| Compound | Space group | System | Functional | Remark | Result |
|---|---|---|---|---|---|
| ScZr2Zn3 | P4/mmm | (101) surface, 12.4 Å film | r²SCAN+D3(BJ)+SOC | - | computed band gap 0.00 eV |
| (001) ScSiTi surface | P4/nmm, No. 129 | 21.5 Å film | vdW-DF-cx | - | density of states within about 0.2 eV of the Fermi level 0.826 states/eV per atom |
| Bi2RhTi4 | C2/c, No. 15 | neutral Bi_{Rh}, 28-atom cell | HISS | - | density of states within about 0.4 eV of the Fermi level 0.603 states/eV per atom |
| Pb3SnSe3Te | P4mm | (110) surface, 12.6 Å film | WC | - | ionization potential 4.05 eV |
| CoNiCu2 | R3m | - | DFT-r2SCAN | - | density of states within about 0.4 eV of the Fermi level 0.695 states/eV per atom; spin polarisation near the Fermi level -60.11 %; largest spin moment on one atom 1.901 μB |
| (11-20) BaRhZn2 surface | R3m, No. 160 | 6.5 Å film | DFT-PBEsol | - | density of states within about 0.2 eV of the Fermi level 0.453 states/eV per atom |
| GeSbTe3 | - | S_{Te} (next to 1 Ge and 2 Sb) in a sheet, 16.7% S | DFT-HSE06 | - | density of states within about 0.4 eV of the Fermi level 0.357 states/eV per atom |
| Zr4AgZn | P4/mmm | (110) surface, 6.9 Å film | BEEF-vdW | doubtful: it includes the strain energy of another functional's geometry | surface energy 1.72 J/m2 |
| PbFCl-type calcium hydride chloride | - | neutral V_{Ca}, 48-atom cell | DFT-PBEsol | - | net spin moment of the cell 2 μB; largest spin moment on one atom 0.200 μB |
| S2Sb2Te | R3m, No. 160 | Ge_{Sb} (next to 3 S and 3 Te), 1 in 14 | PET-OMat-S (machine-learned potential) | doubtful: it includes the strain energy of another functional's geometry | substitution energy -0.25 eV |
| GeLaNPd | P4/nmm, No. 129 | - | PET-MAD-S 1.6 (machine-learned potential) | without LO-TO splitting | highest zone-center phonon 645 cm-1 |
| Nb3IrPt2 | P4/mmm | - | vdW-DF-C09 | - | density of states within about 0.2 eV of the Fermi level 0.673 states/eV per atom |